Simulation summary

With r2SCAN+rVV10, we obtain for the band of the O-H stretch of weakly hydrogen-bonded OH bonded to Si (one mode per cell) at the reacting site before the step O-SiMe3* + MgCp2 → O-Mg(C5H5)* + Si(C5H5)Me3 (earlier: SiMe3(NMe2) binds at O-H and loses NMe2 as HNMe2) on α-cristobalite SiO₂(101) surface with 4.9 single silanol groups per nm² (supercell cross-section 1.6 nm²) a mean length of the stretching bonds of 0.964 Å, a Cartesian force constant between the bond's two atoms (along the bond) of 48.9 eV/Å² and a hydrogen-bond length from H to O of 2.42 Å.